First-principles data

Fe<sub>4</sub>Ge<sub>5</sub>La<sub>4</sub>Si<sub>3</sub> [Cm] was studied in r2SCAN+rVV10 (remark: doubtful: it includes the strain energy of another functional's geometry), where its mixing energy relative to LaFeSi<sub>2</sub> and LaFeGe<sub>2</sub> in the P21/m structure equals -10.55 meV atom⁻¹.
Within HISS, Fe<sub>4</sub>Ge<sub>3</sub>La<sub>4</sub>Si<sub>5</sub> [Cm] (remark: doubtful: it includes the strain energy of another functional's geometry) is found to have a mixing energy relative to LaFeSi<sub>2</sub> and LaFeGe<sub>2</sub> in the P21/m structure of -16.55 meV atom⁻¹.